According to r²SCAN+rVV10 with HSE06 band edges, molybdenum replacing boron in hexagonal BN (with the pure elements as reservoirs) (remark: not converged with the cell's size; not checked against measurements) has a ΔHf (EF = E_VBM + Eg/2) of 6.88 eV and a stable charge state q at midgap EF of 1 e.
At the HSE06 level, strontium replacing silicon in GeSi3 (space group P-4m2) (an ordered alloy, on the 2g site with 2 Si + 2 Ge neighbours at a mean 2.38 Å, with the pure elements as reservoirs) (remark: not checked against measurements) shows a ΔHf (EF = E_VBM + Eg/2) of 3.17 eV, a stable charge state q at midgap EF of 0.00 e, a defect formation energy ΔHD,q (q = +1, EF = EV) of 2.92 eV, a defect formation energy ΔHD,q (q = 0, EF = EV) of 3.17 eV, a defect formation energy ΔHD,q (q = -1, EF = EV) of 3.80 eV and a defect formation energy ΔHD,q (q = -2, EF = EV) of 4.66 eV.
At the HSE06 level, silver replacing scandium in ScAl7N8 (space group Cm) (an ordered alloy, with the pure elements as reservoirs) (remark: a hybrid suits this metal reservoir poorly; not checked against measurements) shows a ΔHf (EF = E_VBM + Eg/2) of 7.77 eV, a stable charge state q at midgap EF of -2 e, a defect formation energy ΔHD,q (q = +4, EF = EV) of 6.94 eV, a defect formation energy ΔHD,q (q = +1, EF = EV) of 7.28 eV, a defect formation energy ΔHD,q (q = 0, EF = EV) of 8.58 eV and a defect formation energy ΔHD,q (q = -1, EF = EV) of 10.54 eV.
According to r²SCAN with HSE06 band edges, yttrium replacing magnesium in sellaite (MgF2) (with the pure elements as reservoirs) (remark: not checked against measurements) has a ΔHf (EF = E_VBM + Eg/2) of -1.84 eV and a stable charge state q at midgap EF of 1 e.
According to r²SCAN with HSE06 band edges, yttrium replacing niobium in ferroelectric LiNbO3 (space group R3c) (with the pure elements as reservoirs) (remark: not checked against measurements) has a ΔHf (EF = E_VBM + Eg/2) of 1.10 eV and a stable charge state q at midgap EF of -2 e.
According to r²SCAN with HSE06 band edges, carbon replacing nitrogen in alpha-Si3N4 (on the 2a site with 3 Si neighbours at a mean 1.73 Å, with the pure elements as reservoirs) (remark: not checked against measurements) has a ΔHf (EF = E_VBM + Eg/2) of 3.07 eV and a stable charge state q at midgap EF of -1 e.
At the HSE06 level, lanthanum replacing yttrium in rhombohedral YOF (space group R-3m) (with the pure elements as reservoirs) (remark: a hybrid suits this metal reservoir poorly; not checked against measurements) shows a ΔHf (EF = E_VBM + Eg/2) of 0.50 eV, a stable charge state q at midgap EF of 0.00 e, a defect formation energy ΔHD,q (q = 0, EF = EV) of 0.50 eV and a defect formation energy ΔHD,q (q = -1, EF = EV) of 6.66 eV.
At the HSE06 level, indium replacing hafnium in HfZrO4 (space group P21) (an ordered alloy, with the pure elements as reservoirs) (remark: a hybrid suits this metal reservoir poorly; not checked against measurements) shows a ΔHf (EF = E_VBM + Eg/2) of 6.36 eV, a stable charge state q at midgap EF of -1 e, a defect formation energy ΔHD,q (q = +1, EF = EV) of 7.25 eV and a defect formation energy ΔHD,q (q = -1, EF = EV) of 9.23 eV.
According to rev-vdW-DF2 with HSE06 band edges, lanthanum replacing zirconium in monoclinic ZrO2 (space group P21/c) (with the pure elements as reservoirs) (remark: not checked against measurements) has a ΔHf (EF = E_VBM + Eg/2) of 2.00 eV and a stable charge state q at midgap EF of -1 e.
At the rev-vdW-DF2 with HSE06 band edges level, an interstitial fluorine atom in α-Al2O3 (space group R-3c) (with the pure elements as reservoirs) (remark: a lower state may be missing; not checked against measurements) shows a ΔHf (EF = E_VBM + Eg/2) of 1.31 eV and a stable charge state q at midgap EF of -1 e.
At the rev-vdW-DF2 with HSE06 band edges level, an interstitial sodium atom in c-Si (with the pure elements as reservoirs) (remark: a lower state may be missing; not checked against measurements) shows a ΔHf (EF = E_VBM + Eg/2) of 1.68 eV and a stable charge state q at midgap EF of 1 e.
At the rev-vdW-DF2 with HSE06 band edges level, chromium replacing molybdenum in 2H-MoS2 (space group P63/mmc) (with the pure elements as reservoirs) (remark: not checked against measurements) shows a ΔHf (EF = E_VBM + Eg/2) of 0.71 eV and a stable charge state q at midgap EF of 0.00 e.